Q: What does RPBE give for F2 adsorbed on θ-TaN(0001), with a full layer of NH in the places of the next N (coverage 1.12 per nm², reacted: split into 2 × F (on Ta), 1 F-F bond opened) (remark: an idealized termination)?
A: The d_min(F_ads-Ta_surf) is 1.95 Å.